Within DFT-HSE06, C16H30N2NiO10 [P-1, no. 2] is found to have a calculated least direct gap of 4.69 eV.

KCeCuCl6 (potassium cerium copper chloride) [C2/c, no. 15] was studied in DFT-HSE06, where its calculated least direct gap equals 1.31 eV.

Hf2ZrPt4Sb4 (hafnium zirconium platinum antimonide) [I-42m, no. 121] was studied in DFT-HSE06, where its calculated least direct gap equals 1.78 eV, its calculated band gap with spin-orbit coupling equals 1.32 eV and its calculated least direct gap with spin-orbit coupling equals 1.66 eV.

K3Na3ZnF8 (potassium sodium zinc fluoride) [R-3m, no. 166] was studied in DFT-HSE06, where its calculated least direct gap equals 7.18 eV and its calculated band gap with spin-orbit coupling equals 7.15 eV.

AgGaI2Br2 [P1, no. 1] was studied in DFT-HSE06, where its calculated least direct gap equals 3.59 eV, its calculated band gap with spin-orbit coupling equals 3.37 eV and its calculated least direct gap with spin-orbit coupling equals 3.37 eV.

Within DFT-HSE06, V3S4 (trivanadium tetrasulfide) [C2/m, no. 12] is found to have a calculated least direct gap of 0.41 eV.

K2MgZr2S6 (potassium magnesium zirconium sulfide) [C2/m, no. 12] was studied in DFT-HSE06, where its calculated least direct gap equals 2.94 eV and its calculated band gap with spin-orbit coupling equals 2.44 eV.

CaFeSn(PO4)3 [R3c, no. 161] was studied in DFT-HSE06, where its calculated least direct gap equals 4.07 eV and its calculated band gap with spin-orbit coupling equals 4.07 eV.

Within DFT-HSE06, Lu2Rh2O7 [Fd-3m] is found to have a calculated least direct gap of 1.22 eV.

MoTeSe [P63mc] was studied in DFT-HSE06, where its calculated least direct gap equals 1.63 eV, its calculated band gap with spin-orbit coupling equals 1.12 eV and its calculated least direct gap with spin-orbit coupling equals 1.50 eV.

Within DFT-HSE06, Cs2KPtO2 (cesium potassium platinum oxide) [Pnnm, no. 58] is found to have a calculated least direct gap of 1.46 eV.

Within DFT-HSE06, RbLiMnI4 [I-4] is found to have a calculated least direct gap of 4.08 eV and a calculated band gap with spin-orbit coupling of 3.92 eV.

Sr7Mn4O12 [P21/c] was studied in DFT-HSE06, where its calculated least direct gap equals 2.90 eV.

CaYCuAs2 [P63mc] was studied in DFT-HSE06, where its calculated least direct gap equals 1.44 eV, its calculated band gap with spin-orbit coupling equals 0.19 eV and its calculated least direct gap with spin-orbit coupling equals 1.36 eV.

RhPS4 [P-1, no. 2] was studied in DFT-HSE06, where its calculated least direct gap equals 2.21 eV and its calculated band gap with spin-orbit coupling equals 2.11 eV.

Tl2Bi2SnO6 (thallium bismuth tin oxide) [P-3, no. 147] was studied in DFT-HSE06, where its calculated least direct gap equals 3.15 eV, its calculated band gap with spin-orbit coupling equals 2.15 eV and its calculated least direct gap with spin-orbit coupling equals 3.05 eV.

Within GW (G₀W₀@r2SCAN), PtGeSe4 [C2/m, no. 12] is found to have a calculated least direct gap of 1.42 eV, a quasiparticle weight at valence top of 0.75, a quasiparticle weight at conduction bottom of 0.76, a calculated band gap with spin-orbit coupling of 1.06 eV and a calculated least direct gap with spin-orbit coupling of 1.37 eV.

Within DFT-HSE06, RbLuO2 [P63/mmc] is found to have a calculated least direct gap of 5.17 eV, a calculated band gap with spin-orbit coupling of 5.12 eV and a calculated least direct gap with spin-orbit coupling of 5.12 eV.

Within DFT-HSE06, Ca5Sb3F [I4/mcm] is found to have a calculated least direct gap of 1.10 eV, a calculated band gap with spin-orbit coupling of 0.80 eV and a calculated least direct gap with spin-orbit coupling of 0.90 eV.

Within GW (G₀W₀@r2SCAN), RuC4O4 (ruthenium tetracarbonyl) [Ibam, no. 72] is found to have a calculated least direct gap of 3.90 eV, a quasiparticle weight at valence top of 0.78, a quasiparticle weight at conduction bottom of 0.75, a calculated band gap with spin-orbit coupling of 3.55 eV and a calculated least direct gap with spin-orbit coupling of 3.90 eV.

Within DFT-HSE06, CuHfF6 (copper hafnium fluoride) [C2/m, no. 12] is found to have a calculated least direct gap of 4.81 eV and a calculated band gap with spin-orbit coupling of 4.78 eV.

HgCdSe2 [Cm] was studied in DFT-HSE06, where its calculated least direct gap equals 0.64 eV, its calculated band gap with spin-orbit coupling equals 0.52 eV and its calculated least direct gap with spin-orbit coupling equals 0.52 eV.

Within DFT-HSE06, NiRhRuO6 [P-31c] is found to have a calculated least direct gap of 0.90 eV.

CeHfTi2O8 [I-4] was studied in DFT-HSE06, where its calculated least direct gap equals 3.53 eV, its calculated band gap with spin-orbit coupling equals 3.37 eV and its calculated least direct gap with spin-orbit coupling equals 3.38 eV.